DFT results

At the r2SCAN level, CsGdSe₂ (P6₃/mmc, #194) (lattice fixed to that of CsGdS₂) shows a magnetic moment of 1.75 Bohr magnetons per atom.
According to PBEsol, Sr₃LaRuZnO₈ (Amm2, #38) (under biaxial strain of -0.8% in the (100) plane) has a magnetic moment of 0.21 Bohr magnetons per atom.